Simulation summary

| formula | space group | system | method | d_min(B–Se), q = +3 [Å] | d_min(B–Se), q = +1 [Å] |
|---|---|---|---|---|---|
| rhombohedral Bi2Se3 | R-3m | interstitial B | HSE06 | 2.06 | 2.08 |